DFT results

PdTe in R3m, (11-20) surface, 22.1 Å film by r2SCAN meta-GGA => electronic DOS in a window of about ±0.2 eV centered on the Fermi energy 0.382 states/eV per atom
GaAg₂BaGe in P4/nmm by HSEsol (remark: doubtful) => electronic DOS in a window of about ±0.2 eV centered on the Fermi energy 0.411 states/eV per atom
LaPdCd in P-62m, (10-10) surface, 13.2 Å film by r2SCAN meta-GGA => electronic DOS in a window of about ±0.2 eV centered on the Fermi energy 0.781 states/eV per atom
PdTa₄ in Fmmm by r²SCAN+SOC => electronic DOS in a window of about ±0.2 eV centered on the Fermi energy 0.971 states/eV per atom
PrCu2Si2 in I4/mmm, (100) surface, 4.0 Å film by r2SCAN meta-GGA => electronic DOS in a window of about ±0.2 eV centered on the Fermi energy 0.798 states/eV per atom, spin polarization near the Fermi level 53.70 %, largest local spin magnetic moment μ_spin 2.285 μB
Ba2SrIn in I-4, (110) surface, 10.0 Å film by MS-B86bl => electronic DOS in a window of about ±0.2 eV centered on the Fermi energy 1.310 states/eV per atom
Fe5Sn in P-3m1, (10-10) surface, 7.1 Å film by HISS => electronic DOS in a window of about ±0.2 eV centered on the Fermi energy 0.209 states/eV per atom, spin polarization near the Fermi level -3.78 %, largest local spin magnetic moment μ_spin 3.100 μB
Au₆SrBa₂ in P6/mmm, (101̄0) surface, d_slab = 14.3 Å by HSE06 hybrid DFT => electronic DOS in a window of about ±0.2 eV centered on the Fermi energy 0.218 states/eV per atom
ZrScS in P4/nmm by r²SCAN+SOC => electronic DOS in a window of about ±0.2 eV centered on the Fermi energy 0.646 states/eV per atom
Al₄Mn, slab cut parallel to the (110) plane, ~9 Å thick ({210} of the parent cubic lattice), outermost Al replaced by In by optPBE-vdW => electronic DOS in a window of about ±0.2 eV centered on the Fermi energy 0.567 states/eV per atom, spin polarization near the Fermi level -1.68 %, largest local spin magnetic moment μ_spin 1.557 μB
Mn₂Ti₇ in C2/m by r²SCAN-L => electronic DOS in a window of about ±0.2 eV centered on the Fermi energy 0.988 states/eV per atom
Ta₅Se₂ in I4/mmm, free-standing 2D crystal, N = 2 layers by r²SCAN+D3(BJ) => electronic DOS in a window of about ±0.2 eV centered on the Fermi energy 0.605 states/eV per atom
Tl₃Sr in Pm3̄m, (111) surface, d_slab = 8.4 Å by vdW-DF3-opt1 => electronic DOS in a window of about ±0.2 eV centered on the Fermi energy 0.827 states/eV per atom
InAg₃Ca in I4mm, (100) surface, d_slab = 4.1 Å by r2SCAN meta-GGA (remark: doubtful) => electronic DOS in a window of about ±0.2 eV centered on the Fermi energy 0.425 states/eV per atom
Al₈RhIr₂ in Immm, (001) surface, d_slab = 11.4 Å by GGA-PBEsol => electronic DOS in a window of about ±0.2 eV centered on the Fermi energy 0.326 states/eV per atom
Au₅Ta in P6̄2m, (101̄0) surface, d_slab = 8.5 Å by HSE06 hybrid DFT => electronic DOS in a window of about ±0.2 eV centered on the Fermi energy 0.503 states/eV per atom
InFe₃ in P6₃/mmc by r2SCAN meta-GGA => electronic DOS in a window of about ±0.2 eV centered on the Fermi energy 0.503 states/eV per atom, spin polarization near the Fermi level -38.10 %, largest local spin magnetic moment μ_spin 2.725 μB
Pt₇MnSi₂ in I4/mmm, (100) surface, d_slab = 3.9 Å by r2SCAN meta-GGA (remark: not the ground state) => electronic DOS in a window of about ±0.2 eV centered on the Fermi energy 0.396 states/eV per atom, spin polarization near the Fermi level -9.80 %, largest local spin magnetic moment μ_spin 4.292 μB
Fe₂GeSi in P4/mmm, (110) surface, d_slab = 9.9 Å by HSE06 hybrid DFT => electronic DOS in a window of about ±0.2 eV centered on the Fermi energy 0.266 states/eV per atom
FeGaGe in Fddd, (010) surface, 4.3 Å film by HSE06 hybrid DFT => electronic DOS in a window of about ±0.2 eV centered on the Fermi energy 0.292 states/eV per atom, spin polarization near the Fermi level -28.20 %, largest local spin magnetic moment μ_spin 2.936 μB
AgAu₄ in C2/m, (110) surface, d_slab = 6.9 Å by r²SCAN+SOC => electronic DOS in a window of about ±0.2 eV centered on the Fermi energy 0.270 states/eV per atom
Nb₂TaHfS₈ in C2/m, free-standing 2D crystal, layer number N = 1 by rev-vdW-DF2 => electronic DOS in a window of about ±0.2 eV centered on the Fermi energy 0.382 states/eV per atom
In₃Sc₂Sr in P4/mmm by r2SCAN meta-GGA => electronic DOS in a window of about ±0.2 eV centered on the Fermi energy 0.674 states/eV per atom
WTaS₃Se in Cm, free-standing 2D crystal, N = 2 layers by rVV10 => electronic DOS in a window of about ±0.2 eV centered on the Fermi energy 0.522 states/eV per atom